Simulation summary

* CaLaLiS$_3$ (space group C2/m): r2SCAN+rVV10 CBM effective mass 0.46 m₀
* ScAuS$_2$ (space group P3m1): r²SCAN structural energy difference relative to the R$\bar{3}$m form 160.3 meV atom⁻¹